DFT results

compound & symmetry & method & magnetization M [μB/atom] \\
\hline
HfScMn₄Al₈ & P4/mmm, tetragonal & rVV10 & 0.51 \\